DFT results

PBEsol+SOC run on W2CSi [R-3m] (remark: doubtful: it includes the strain energy of another functional's geometry) finished: formation energy from the elements = 0.06 eV/atom
revPBE+D3(BJ) run on Ag5In3Sn4 [Pmm2] (remark: doubtful: it includes the strain energy of another functional's geometry) finished: formation energy from the elements = 0.02 eV/atom
MACE-MPA-0 (machine-learned potential) run on mercury sulfide [P63mc], input structure: variant 1 in space group P63mc finished: formation energy from the elements = -0.14 eV/atom [lab value: HgS (P3121): formation enthalpy -58.2 kJ/mol (298 K, red form)]
DFT (PBEsol) run on Ti3Ir3GeSi2 [P-62m] finished: formation energy from the elements = -0.90 eV/atom
DFT-LDA run on cadmium hafnate [Cm] (remark: doubtful: it includes the strain energy of another functional's geometry) finished: formation energy from the elements = -2.72 eV/atom
BLYP run on KLaHfSnO6 [F-43m] (remark: doubtful: it includes the strain energy of another functional's geometry) finished: formation energy from the elements = -2.64 eV/atom
PBE+U run on MnZn3Cr8O16 [C222] finished: formation energy from the elements = -2.29 eV/atom
r2SCAN meta-GGA run on CaPd2Si2 [I4/mmm] (remark: doubtful: it includes the strain energy of another functional's geometry) finished: formation energy from the elements = -0.81 eV/atom
PBE+D3 run on MgZnAsI [P3m1] finished: formation energy from the elements = -0.47 eV/atom
PBEsol+D3(BJ) run on Cd3PbSe4 [Amm2] (remark: doubtful: it includes the strain energy of another functional's geometry) finished: formation energy from the elements = -0.35 eV/atom
PBE+U run on CsNa2Fe2F7 [I4/mmm] finished: formation energy from the elements = -2.75 eV/atom
MACE-MPA-0 (machine-learned potential) run on Hf2ZrVSe8 [P-3m1] (remark: doubtful: it includes the strain energy of another functional's geometry) finished: formation energy from the elements = -1.14 eV/atom
TPSS run on GaAlNAs [Cm], Cm chemical order, 50% hetero-pairs (remark: doubtful: it includes the strain energy of another functional's geometry) finished: formation energy from the elements = -0.48 eV/atom
DFT (PBEsol) run on Mg4NSbBr2 [I-4m2] finished: formation energy from the elements = -0.74 eV/atom
PET-OMAD-S (machine-learned potential) run on TiHf [Pmm2] finished: formation energy from the elements = 0.01 eV/atom
DFT-LDA run on Sc3InN4 [Pm-3m] finished: formation energy from the elements = -1.69 eV/atom
DFT (PBEsol) run on ScAg2 [I4/mmm] finished: formation energy from the elements = -0.33 eV/atom
DFT-LDA run on Y2GaAlAs4 [Cm] (remark: doubtful: it includes the strain energy of another functional's geometry) finished: formation energy from the elements = -0.54 eV/atom
DFT (PBE) run on BiAsCr2O6 [R3] finished: formation energy from the elements = -1.37 eV/atom
r2SCAN meta-GGA run on hexagonal GST-147 [P-3m1] (remark: doubtful: it includes the strain energy of another functional's geometry) finished: formation energy from the elements = -0.11 eV/atom [lab value: formation enthalpy -135.32 kJ/mol (layered tetradymite-like, 298 K, silver-saturated, extrapolated from 455-505 K, EMF of galvanic cells)]
rVV10 run on MgSn3O4 [P4mm] finished: formation energy from the elements = -1.67 eV/atom
DFT (PBE) run on GeSiO4 [Cmmm] finished: formation energy from the elements = -2.07 eV/atom
DFT (PBE) run on Dy9Co2As4 [P4/mbm] finished: formation energy from the elements = -0.84 eV/atom
DFT (PBE) run on Fe2CuAl [Pmmm] (remark: doubtful: it includes the strain energy of another functional's geometry) finished: formation energy from the elements = -0.09 eV/atom